Calculated properties

* α-cristobalite SiO2(101) with 4.9 single silanols per nm², band of the umbrella of CH3 bonded to C (mixed with the wag of CH2 bonded to C and O; 2 modes per cell) at the reacting site after the step O-H* + SiMe3(OEt) → O-SiMe2(OEt)* + CH4, 1.6 nm² cell: r2SCAN+rVV10 (remark: not checked against measurements; the product may have lower forms) infrared intensity (per cell, field normal to the surface) 0.8 km/mol